Computed values

B2 CuZn by RPBE + Boltzmann transport with electron-phonon scattering (remark: the same calculation in r2SCAN missed its lab check) => resistivity due to electron-phonon scattering at 295 K 4.98 μΩ cm, electron mean free path at 295 K, ρλ/ρ<sub>ph</sub> 14.9 nm
hexagonal vanadium disilicide by PBEsol + Boltzmann transport (remark: the same calculation in r2SCAN missed its lab check) => electrical resistivity due to phonon scattering at 295 K, current along a 60.5 μΩ cm, electrical resistivity due to phonon scattering at 295 K, current along c 32.6 μΩ cm, orientationally averaged phonon-limited resistivity at 295 K 47.1 μΩ cm
intermetallic Li<sub>2</sub>CdSn (Fm-3m) by RPBE + Boltzmann transport with electron-phonon scattering (remark: the same calculation in r2SCAN missed its lab check; the lattice has imaginary phonons at 295 K in one or more functionals) => resistivity due to electron-phonon scattering at 295 K 22.7 μΩ cm, electron mean free path at 295 K, ρλ/ρ<sub>ph</sub> 5.30 nm
NiAs-type IrSn (P6<sub>3</sub>/mmc) by PBEsol + Boltzmann transport (remark: the same calculation in r2SCAN missed its lab check) => electrical resistivity due to phonon scattering at 295 K, current along a 7.69 μΩ cm, electrical resistivity due to phonon scattering at 295 K, current along c 16.9 μΩ cm, orientationally averaged phonon-limited resistivity at 295 K 9.40 μΩ cm
trigonal barium disilicide by RPBE + Boltzmann transport with electron-phonon scattering (remark: the same calculation in r2SCAN missed its lab check) => electrical resistivity due to phonon scattering at 295 K, current along a 29.7 μΩ cm, electrical resistivity due to phonon scattering at 295 K, current along c 50.9 μΩ cm, 295 K lattice-scattering resistivity ρ<sub>ph</sub> (harmonic mean over the three principal axes) 34.4 μΩ cm, electron mean free path at 295 K, ρλ/ρ<sub>ph</sub> 8.17 nm
half-Heusler MgAuSn (F-43m) by RPBE + Boltzmann transport with electron-phonon scattering (remark: the same calculation in r2SCAN missed its lab check) => resistivity due to electron-phonon scattering at 295 K 9.31 μΩ cm, electron mean free path at 295 K, ρλ/ρ<sub>ph</sub> 13.9 nm
Ni2Ga3 (P-3m1) by r2SCAN + Boltzmann transport (remark: this method missed its lab check) => electrical resistivity due to phonon scattering at 295 K, current along a 6.11 μΩ cm, electrical resistivity due to phonon scattering at 295 K, current along c 8.91 μΩ cm, orientationally averaged phonon-limited resistivity at 295 K 6.82 μΩ cm
L1₂-ordered Pt<sub>3</sub>Ag by RPBE + Boltzmann transport (remark: the same calculation in r2SCAN missed its lab check) => resistivity due to electron-phonon scattering at 295 K 9.88 μΩ cm, resistivity due to electron-phonon scattering at 373 K 12.4 μΩ cm, resistivity due to electron-phonon scattering at 673 K 21.4 μΩ cm
intermetallic LiRhIn<sub>2</sub> (Fm-3m) by r2SCAN + Boltzmann transport (remark: this method missed its lab check) => resistivity due to electron-phonon scattering at 295 K 8.57 μΩ cm, resistivity due to electron-phonon scattering at 373 K 11.0 μΩ cm, resistivity due to electron-phonon scattering at 673 K 20.1 μΩ cm
Heusler ScNi<sub>2</sub>Sn (Fm-3m) by RPBE + Boltzmann transport with electron-phonon scattering (remark: the same calculation in r2SCAN missed its lab check) => resistivity due to electron-phonon scattering at 295 K 43.4 μΩ cm, electron mean free path at 295 K, ρλ/ρ<sub>ph</sub> 2.92 nm
orthorhombic dinickel silicide by r2SCAN + Boltzmann transport (remark: this method missed its lab check) => electrical resistivity due to phonon scattering at 295 K, current along a 17.4 μΩ cm, ρ<sub>b</sub>(295 K), phonon-limited 16.6 μΩ cm, electrical resistivity due to phonon scattering at 295 K, current along c 20.0 μΩ cm, orientationally averaged phonon-limited resistivity at 295 K 17.9 μΩ cm
intermetallic Ca<sub>2</sub>MgPt<sub>2</sub> (Immm) by PBEsol + Boltzmann transport (remark: the same calculation in r2SCAN missed its lab check) => electrical resistivity due to phonon scattering at 295 K, current along a 7.81 μΩ cm, ρ<sub>b</sub>(295 K), phonon-limited 8.21 μΩ cm, electrical resistivity due to phonon scattering at 295 K, current along c 11.9 μΩ cm, orientationally averaged phonon-limited resistivity at 295 K 8.99 μΩ cm